DFT results

| crystal | space group | system | functional | remark | result |
|---|---|---|---|---|---|
| LuCoAl | Amm2 | - | DFT (r2SCAN) | the magnetic order is undecided | largest atomic moment 1.65 μB; magnetisation 0.00 T; size of the spin polarisation at Fermi level 0.00 %; lead of parallel spins over the best other order -2 meV per magnetic atom |
| ordered Mg0.5Hg0.5Se | I-42d, no. 122 | - | derived from G0W0@HSE06 | - | widening of HSE06's gap by G0W0 0.52 eV |
| Ba3CaO4 | Amm2 | - | derived from diffusion Monte Carlo on cohesion (with LDA's fixed nodes) and from the RPA on formation and cohesion (on r2SCAN's orbitals) | - | shortfall of the RPA's cohesive energy 0.16 eV per atom |
| K3SiTe3(110) surface | C2/m, no. 12 | - | DFT (r2SCAN) | - | surface energy 0.24 J/m2 |
| ilmenite-type ZnGeO3 | R-3 | (0001) surface | DFT (r2SCAN) | - | surface energy 0.62 J/m2 |
| ikunolite (Bi4S3) | - | - | r2SCAN+rVV10 | - | shear modulus 16 GPa; Young's modulus 42 GPa |
| FeO (iron(II) oxide) | C2/m, no. 12 | - | hybrid DFT (HSE06) | - | net magnetic moment 0.00 μB/atom |
| GaCu2Ni3 | Cmmm, no. 65 | - | DFT (r2SCAN) | - | formation energy -0.14 eV/atom |
| AlNi3LiO5(10-1) surface | C2/m, no. 12 | - | r2SCAN+U | - | surface energy 1.17 J/m2 |
| o-MgB12C2 | - | - | derived from r2SCAN and from diffusion Monte Carlo on cohesion (with LDA's fixed nodes) | - | cohesive energy per volume by diffusion Monte Carlo 0.847 eV/Å³ |
| hexagonal zinc metatitanate(0001) surface | - | - | DFT (r2SCAN) | - | surface energy 0.73 J/m2 |
| Co2YSi | Pnma, no. 62 | - | DFT (r2SCAN) | - | largest atomic moment 1.27 μB; magnetisation 0.00 T; size of the spin polarisation at Fermi level 0.00 %; lead of parallel spins over the best other order -8 meV per magnetic atom |